DFT results

Crystal; Symmetry; Theory; Result; observed
francisite (BiCu₃O₂(SeO₃)₂Cl); -; HSE06 hybrid DFT; "electronic permittivity 3.97; refractive index 1.99; birefringence 0.090; reflectance below the gap 0.110; electronic polarisability 25.9 Å³ per formula unit"; -
K₄SnSb₂F₁₄; P1̄, #2; HSE06 hybrid DFT; "electronic permittivity 2.18; refractive index 1.48; birefringence 0.047; reflectance below the gap 0.037; electronic polarisability 23.0 Å³ per formula unit"; -
pyrite-type SnO₂; Pa3̄, #205; HSE06 hybrid DFT; "electronic permittivity 4.45; refractive index 2.11; birefringence 0.000; reflectance below the gap 0.127; electronic polarisability 4.24 Å³ per formula unit"; "SnO2 (cassiterite (rutile), P42/mnm): size of the birefringence 0.097 (at 589 nm); SnO2 (cassiterite, P42/mnm): refractive index 1.9968 (at 589 nm); SnO2 (rutile, P42/mnm): electronic permittivity 3.92 (low temperature)"
LiCaCoF₆; C2/c, #15; HSE06 hybrid DFT; "electronic permittivity 2.26; refractive index 1.50; birefringence 0.022; reflectance below the gap 0.041; electronic polarisability 7.74 Å³ per formula unit"; -
Zn3Al2S6; R3; r2SCAN meta-GGA; "electronic permittivity 4.91; ionic permittivity 3.05; refractive index 2.22; birefringence 0.022; reflectance below the gap 0.143; electronic polarisability 30.8 Å³ per formula unit"; -
HfNiGe; F4̄3m, #216; HSE06 hybrid DFT; "electronic permittivity 17.0; refractive index 4.12; birefringence 0.000; reflectance below the gap 0.371; electronic polarisability 9.90 Å³ per formula unit"; -
Ca₃In₂Si₃O₁₂; Ia3̄d, #230; HSE06 hybrid DFT; "electronic permittivity 3.12; refractive index 1.77; birefringence 0.000; reflectance below the gap 0.077; electronic polarisability 23.2 Å³ per formula unit"; refractive index 1.775 (at 589 nm)
Ga₂TeSe₂; Cc, #9; r2SCAN and r2SCAN+rVV10; "electronic permittivity 7.40; ionic permittivity 3.51; refractive index 2.72; birefringence 0.097; reflectance below the gap 0.214; electronic polarisability 22.2 Å³ per formula unit"; -